crystal; space group; system; method; isotope shift of the harmonic wavenumber (¹³C in place of ¹²C at the defect's C) [cm-1]; isotope shift of the harmonic wavenumber (³⁰Si in place of ²⁸Si at a Si 1.73 Å from the defect's F) [cm-1]
diamond cubic Si; Fd-3m; C on Si's site next to interstitial F, charge +1, C1 but nearly Cs symmetry, local vibrational mode: the 3rd highest of 4, mainly a stretch of Si-F; DFT (r2SCAN); -2.2; -4.3